Formula  System  Method  Remark  Mo 3d core-level binding energy shift from the defect-free crystal [eV]  Initial-state component of the molybdenum 3d XPS chemical shift, referenced to the defect-free host [eV]  Final-state contribution to the Mo 3d core-level shift relative to the perfect crystal [eV]
2H-moly disulfide  C_{S}, 2H polytype, at the measured lattice, charge 0, atom: Mo with 1 C at 2.02 Å and 5 S at 2.41 to 2.44 Å, 2.0 Å from the defect  r²SCAN ΔSCF  such values missed their lab check, which had only other elements  -0.16  -0.19  0.03